{"formula": "theta-Al2O3", "case": "aluminum-site vacancy, charge 0, spin 3/2, on the Al site with 4 O at a mean 1.77 Å, about C2 symmetry, nucleus: O with 2 Al at 1.90 Å, with the most spin, mean of 2 alike", "xc": "hybrid DFT (HSE06)", "remark": "the ground state is unsure", "principal ¹⁷O hyperfine value (smallest in size) [MHz]": 28.7, "principal ¹⁷O hyperfine value (middle in size) [MHz]": 29.1, "principal ¹⁷O hyperfine value (largest in size) [MHz]": -105, "core-polarization part of the isotropic ¹⁷O hyperfine coupling [MHz]": 37.3}
{"formula": "Cu2O(100) with a bridging OH density of 5.6 nm⁻², as a model of the native oxide on Cu", "case": "reaction O-H* + Ru(tmm)(CO)3 → O-Ru(CO)3(tmm·H)* (Ru(tmm)(CO)3 = tricarbonyl(trimethylenemethane)ruthenium) at a full inhibitor layer of ethanol (bound by EtOH + OH* → C2H5O* + H2O; 5.6 per nm²), less one molecule per cell,, 1.43 nm² periodic slab, gas held at 10 Pa", "xc": "transition-state theory on HSE06-D3(BJ)//r2SCAN+rVV10", "remark": "not checked against measurements; the product can fall back, so it assumes a further step that takes 1 s; with estimated vibrations", "log10 of the net rate per site in s⁻¹, ignoring competing reactions (150 °C)": -27.3, "log10 of the net rate per site in s⁻¹, ignoring competing reactions (250 °C)": -24.7, "log10 of the net rate per site in s⁻¹, ignoring competing reactions (350 °C)": -22.9}
{"formula": "4H-SiC", "case": "nitrogen at the carbon position adjacent to the fluorine interstitial, 4H polytype, charge +1, spin 1/2, on the quasi-cubic site of C, about Cs symmetry, nucleus: F with 2 Si at 1.63 to 2.00 Å, part of the defect, 1.95 Å from the atom with the most spin", "xc": "r2SCAN on HSE06 geometries", "remark": "this charge is never the stable one", "net spin on the atom (in its Voronoi cell) [electrons]": 0.082}
{"formula": "InGaZnO4 (R3m) containing 3.1×10²¹ cm⁻³ of Y_Zn defects (25% of Zn sites)", "case": "crystal with separate Ga and Zn layers, neutral dopants in a periodic supercell, undoped r2SCAN lattice parameters, without SOC", "xc": "DFT (r2SCAN)", "remark": "not checked against measurements", "shift of the conduction band edge on doping (aligned at the host's cores) [eV]": 0.001, "spectral weight kept by the conduction band edge [%]": 92, "share of the conduction band edge on Y [%]": 2.9}
{"formula": "wurtzite Al0.75Sc0.25N with hafnium substituted on 6.25% of cation sites and a compensating cation-vacancy concentration of 2.08% of cation sites", "case": "(0001) film, in-plane biaxial strain 0%, a single quasi-random Al32Sc12Hf3N48 configuration", "xc": "DFT (LDA)", "remark": "not checked against measurements", "static permittivity perpendicular to c (at fixed strain)": 9.84, "static permittivity along c (at fixed strain)": 15.78}
{"formula": "a-InGaO (In:Ga = 1:1)", "case": "In atom (bonded to 5 O; 2.87 Å from the defect) at interstitial H (charge -1; as H on metal; nearest metals Ga at 1.6 Å, Ga at 2.5 Å, Ga at 2.5 Å, In at 2.9 Å and Ga at 3.2 Å)", "xc": "HSE06 on r2SCAN geometries", "remark": "such values missed their lab check, which had only other elements; a learned potential made the glass; usually not the lowest form at this charge", "quadrupole coupling C_Q of ¹¹⁵In [MHz]": -156}
{"formula": "a-InZnO (In:Zn = 1:3)", "case": "O atom (bonded to 1 In and 3 Zn; 3.39 Å from the defect) at an O vacancy holding two H (charge +2; as one H on metal and a hydroxyl; the missing O was bonded to 3 In and 1 Zn; nearest metals Zn at 2.1 Å, In at 2.1 Å, In at 2.2 Å, In at 2.7 Å and Zn at 2.8 Å)", "xc": "DFT (r2SCAN)", "remark": "not checked against measurements; a learned potential made the glass; without the cell's charged background, about 0.2 eV higher per unit of positive charge; with the core hole its sign may differ", "initial-state O 1s binding-energy shift (relative to its element's mean in the defect-free film) [eV]": 0.17, "initial-state O 1s binding-energy shift (relative to the same atom without the defect) [eV]": 0.19}
{"formula": "amorphous In-Ga-Zn oxide (In:Ga:Zn = 2:1:2)", "case": "In atom (bonded to 6 O; 3.47 Å from the defect) at an O vacancy (charge +2; the missing O was bonded to 1 In and 2 Ga; nearest metals Ga at 2.6 Å, In at 2.7 Å, Ga at 2.8 Å, Zn at 3.3 Å and Ga at 3.3 Å)", "xc": "DFT (r2SCAN)", "remark": "not checked against measurements; a learned potential made the glass; without the cell's charged background, about 0.2 eV higher per unit of positive charge; with the core hole its sign may differ", "initial-state In 1s binding-energy shift (relative to its element's mean in the defect-free film) [eV]": -0.02, "initial-state In 1s binding-energy shift (relative to the same atom without the defect) [eV]": -0.03}
{"formula": "gas-phase reaction Mo(cyclo[CH2CHCHCHCHCHCH])(CO)2 + C6H5OH → MoH(cyclo[CH2CHCHCHCHCHCH])(OC6H5)(CO)2", "case": "second reactant: a molecular model of a phenolic hydroxyl; surface modeled: an oxidised carbon mask, or a resist", "xc": "PW6B95-D3(BJ)//ωB97X-D3(BJ)", "remark": "not checked against measurements; a species has a lower, rearranged form", "reaction enthalpy at 298 K [kJ/mol]": -54.6}
{"formula": "dissociative (e,2e) reaction of gas-phase IrH leading to H⁺ and atomic Ir", "xc": "B2GP-PLYP-D3(BJ)//ωB97X-D3(BJ)", "remark": "not checked against measurements; includes a large, rough spin-orbit shift", "thermochemical threshold energy at 0 K [eV]": 16.53}
{"formula": "GaN", "case": "phosphorus at the nitrogen position adjacent to the nitrogen self-interstitial, net charge -1 e", "xc": "DFT (r2SCAN)", "Bader charge of N (one atom 4.7 Å from the defect's centre) [e]": -1.60}
{"formula": "zinc-blende CdTe", "sg": "F-43m", "case": "Sn on Te's site", "xc": "DD-RSH-CAM", "distance from the Sn atom to its nearest neighbour, Cd (charge -1) [Å]": 2.70, "displacement of the Sn atom from the lattice site (charge -1) [Å]": 0.10, "distance from the Sn atom to its nearest neighbour, Cd (charge -2) [Å]": 2.67, "displacement of the Sn atom from the lattice site (charge -2) [Å]": 0.11}
{"formula": "[Si(C6H6O7)(OH)2(H2O)] dissolved in water", "case": "trigonal bipyramidal, singlet, ligand bound by 1 alcohol O and 1 carboxyl O, protonated at carboxyl O ×2; ligand, in any protonation state: citrate", "xc": "ωB97M-V/SMD//B3LYP-D4 with no outer waters", "HOMO energy [eV]": -10.431, "LUMO energy (may be a diffuse state) [eV]": 0.610, "continuum solvation energy [kJ/mol]": -162.2, "dipole moment [D]": 9.96}
{"formula": "the second intermediate in the aqueous cleavage of the Ge-Si bond of Ge(SiH3)(OH)2-SiH3 (a cluster model of SiGe) by F⁻", "case": "1 further explicit water, etchant at 1 mol/L, associative path; at this point: with the bond broken and a new group on the center", "xc": "B3LYP-D4/C-PCM", "Ge-Si distance (bond to the leaving group) [Å]": 4.563, "Ge-F distance (new bond) [Å]": 1.805, "angle between the new bond and the bond to the leaving group [degrees]": 78}
{"formula": "SiH3(NiPr2) adsorbed on hydroxylated monoclinic HfO2(-111), with 2.3 terminal OH and 2.3 bridging OH per nm²", "case": "coverage 0.76 per nm², intact", "xc": "r2SCAN+rVV10", "shortest bond from adsorbate H to surface Hf [Å]": 2.06, "shortest bond from adsorbate Si to surface O [Å]": 1.72, "shortest hydrogen bond (O-H···N, from the surface's H to the acceptor) [Å]": 1.67, "largest change in Si-H bond length on adsorption [Å]": 0.220, "largest change in Si-N bond length on adsorption [Å]": 0.042, "largest change in C-N bond length on adsorption [Å]": 0.023}
{"formula": "H_i point defect near the interface of a-Al2O3 on a-In3GaZn2O8", "case": "host a-In3GaZn2O8, depth from interface 1: 2.8 Å, bonded neighbors: 1 O at q = +1, 1 In and 1 Zn at q = -1", "xc": "hybrid DFT (HSE06)", "remark": "one site in one model; shallow levels aren't counted; its depth differs with its charge", "stable charge across the gap of amorphous In3GaZn2O8 [e]": 1}